{"compound": "Sn-doped m-HfO₂ (P21/c), 6.25 cat% Sn", "system": "Hf₃₀Sn₂O₆₄ SQS supercell, one configuration, matched to the polar phase's (111) plane at +2% biaxial strain, own lowest-energy orientation", "method": "r2SCAN+rVV10", "average in-plane stress (positive = tensile, negative = compressive) [GPa]": -2.4}
{"compound": "O-doped wurtzite AlN with O on 6.25% of anion sites and charge-compensating vacancies on 2.08% of cation sites", "system": "(0001) film, biaxial misfit strain 0%, Al₄₇N₄₅O₃ computational cell", "method": "r2SCAN+rVV10", "average in-plane stress (positive = tensile, negative = compressive) [GPa]": -0.1}